Simulation summary

When rhombohedral AgAs3 in R-3m is calculated with phonons alone in PBEsol, at 300 K, the 300 K mean free path of conduction electrons is 4.2 nm.